DFT results

Task: estimate the r²SCAN result for a neutral Co vacancy (VCo) in tetragonal iron cobalt silicide Fe6CoSi (P4/mmm, #123) (32 atoms per supercell, pure elements as reference).
Answer: defect formation enthalpy ΔH_f 2.50 eV

Task: estimate the HISS result for a thin (11-20)-oriented layer of RbRuF6 (rubidium hexafluororuthenate(V)) (thickness of about 8 Å, with substitution of the outermost F by Br).
Answer: electron affinity (EA) 5.88 eV

Q: What does N12 give for a (110)-oriented tetragonal Zr-Ni-Al compound ZrNi5Al4 surface (P4/mmm, #123) (slab thickness = 4.1 Å)?
A: The calculated energy gap is 0.00 eV.

Q: What does PBEsol give for trigonal TlMnSbI6 (P312, #149)?
A: The Debye temperature (elastic) is 102.6 K.

Task: estimate the optB88-vdW result for monoclinic cesium copper silver arsenide Cs4CuAgAs2 (C2/m, #12).
Answer: calculated energy gap 0.95 eV

Task: estimate the HSE06 result for a (11-20)-oriented rhombohedral rubidium neodymium sulfide RbNdS2 surface (R-3m, #166) (slab thickness = 4.1 Å).
Answer: ionisation energy 5.35 eV

Task: estimate the LDA result for a neutral Sn antisite on the Al site (SnAl) in trigonal La-Co-Al-Sn compound La3CoAl3Sn2 (P31m, #157) (27-site supercell).
Answer: density of states within about 0.4 eV of the Fermi energy 0.546 states/eV per atom, spin polarization near the Fermi level 1.74 %, net magnetic moment of the simulation cell (spin only) 1.051 μ_B and max. atomic spin moment m_s 0.448 μ_B

Q: What does SOGGA give for Li substituting for Ag in NbPd9Ag2 (P4/mmm) (1 in 4)?
A: The density of states within about 0.4 eV of the Fermi energy is 0.825 states/eV per atom.

Q: What does r²SCAN give for monoclinic ordered CdGa4P4Se0.5S0.5 (Pm, #6)?
A: The E_f is -0.54 eV/atom.

Q: What does PBE0 give for orthorhombic cobalt zinc tin oxide CoZnSnO4 (Imma, #74)?
A: The calculated largest gap near E_F is 2.913 eV, the calculated ε(lowest unoccupied) − ε(highest occupied) is 2.913 eV and the max. atomic spin moment m_s is 2.686 μ_B.

Task: estimate the HSE06 result for S substituting for O (site 2 of 4) in Sc3AlO6 (Cmc21) (8.33% S).
Answer: a-axis length 8.458 Å, cell parameter along the b axis 10.83 Å, unit-cell edge length c 5.116 Å, d_avg (doped site to nearest atom) 2.168 Å and relative change in mean atomic volume 8.026 %

Q: What does MACE-MPA-0 (machine-learned potential) give for a (001)-oriented cubic V-W compound VW surface (Fd-3m, #227) (slab thickness = 12.2 Å)?
A: The specific surface energy is 3.65 J/m².

Task: estimate the HSE06 result for a thin (100)-oriented layer of Zr-Au-Cu compound ZrAuCu (thickness of about 8 Å, with substitution of the outermost Au by Ti).
Answer: net spin moment 0.53 Bohr magnetons per atom

Q: What does HSE06 give for a neutral Cu interstitial (Cu(i)) in monoclinic ordered In0.125Al0.875P0.625As0.375 (Cm, #8) (32-site supercell)?
A: The calculated largest gap near E_F is 1.791 eV and the calculated ε(lowest unoccupied) − ε(highest occupied) is 0.000 eV.

Q: What does PBEsol+D3(BJ) give for monoclinic cadmium mercury magnesium oxide CdHgMgO3 (Cc, #9)?
A: The average volume per atom is 14.7 Å³/atom.

Q: What does HISS give for monoclinic mercury phosphide HgP2 (Cm, #8)?
A: The calculated largest gap near E_F is 0.740 eV and the calculated ε(lowest unoccupied) − ε(highest occupied) is 0.740 eV.

Task: estimate the HSE06 result for a neutral Sb antisite on the Sc site (SbSc) in orthorhombic Sc2CrSbO8 (Cmmm, #65) (24-site supercell) (remark: doubtful).
Answer: calculated largest gap near E_F 2.110 eV

Task: estimate the N12 result for a (001)-oriented monoclinic Sc-Zn-Al compound Sc3Zn4Al2 surface (C2/m, #12) (slab thickness = 14.5 Å).
Answer: density of states within about 0.2 eV of the Fermi energy 0.626 states/eV per atom

Q: What does PBEsol give for a (100)-oriented tetragonal Y-Co-Ga compound YCo2Ga2 surface (P4/nmm, #129) (slab thickness = 6.0 Å)?
A: The specific surface energy is 1.74 J/m².

Q: What does PBEsol give for a Se-for-Te substitution (SeTe) (next to 3 Cr and 1 Mn) in rhombohedral chromium manganese telluride Cr3Mn3Te8 (R-3m, #166) (1 of 16 replaced)?
A: The density of states within about 0.4 eV of the Fermi energy is 0.713 states/eV per atom, the spin polarization near the Fermi level is -26.43 %, the net magnetic moment of the simulation cell (spin only) is 44.74 μ_B and the max. atomic spin moment m_s is 4.079 μ_B.

Q: What does PBEsol give for a neutral N vacancy (VN) (site 4 of 4) in trigonal Ta3Nb2CN4 (P3m1, #156) (40-site supercell)?
A: The density of states within about 0.4 eV of the Fermi energy is 0.270 states/eV per atom.

Q: What does r²SCAN give for monoclinic ordered Ba0.5Ca1.5SnSb2 (C2, #5) (remark: doubtful: it includes the strain energy of another functional's geometry)?
A: The E_mix (ref. Ba2SnSb2 and Ca2SnSb2, both Immm) is 27.35 meV/atom.

Task: estimate the BEEF-vdW result for a (010)-oriented orthorhombic mercury zinc oxide HgZn2O3 surface (Fdd2, #43) (slab thickness = 10.2 Å).
Answer: electron affinity (EA) 5.27 eV

Task: estimate the HSE06 result for the (101) surface of Hf4AlP (P4/mcc) (8.2 Å film).
Answer: calculated energy gap 0.00 eV